First-principles data

## elementary step CH3CH(CH3)CH3* → CH3CH(CH2)CH3* + H* at the Al/Ru-terminated (110) surface of RuAl
RPBE//rev-vdW-DF2 results
apparent activation energy relative to the gas-phase reactant: 1.00 eV

## a-In-Zn-O (cation ratio In:Zn = 1:2), O atom (bonded to 3 Zn; 1.67 Å from the defect) at interstitial H (charge -1; as a hydroxyl; nearest metals Zn at 2.2 Å, Zn at 2.5 Å, Zn at 2.6 Å, In at 2.8 Å and In at 2.9 Å)
r²SCAN results
remark: such values missed their lab check; a learned potential made the glass; it may ionize in a larger cell; metals trap two of the electrons, and in HSE06 such forms are almost never as stable as charge +1
C_Q(¹⁷O): 4.47 MHz
asymmetry parameter η of the electric field gradient tensor: 0.38